DFT results

hybrid DFT (HSE06) predicts that the H interstitial next to Hf-site La in monoclinic HfO2 [P21/c, monoclinic] (charge +1, spin 1/2, about C1 symmetry, nucleus: Hf with 7 O at 2.02 to 2.28 Å, 3.91 Å from the atom with the most spin) (remark: the isotropic part lacks core polarization) has an isotropic hyperfine coupling constant of ¹⁷⁷Hf of 4.54 MHz and an axial part (A∥ − A_iso)/2 of the ¹⁷⁷Hf hyperfine tensor of 3.30 MHz.